| Crystal | Space group | Case | Method | Residual electrical resistivity [uOhm cm] | ρ_res/c (c = defect concentration) [μΩ cm per % of sites] |
|---|---|---|---|---|---|
| Cu | Fm-3m | randomly distributed substitutional Ti on Cu sites, c = 5.8/100 per lattice site, no phonons, direction-averaged | r²SCAN + Kubo-Greenwood on PBEsol geometries | 64.6 | 11 |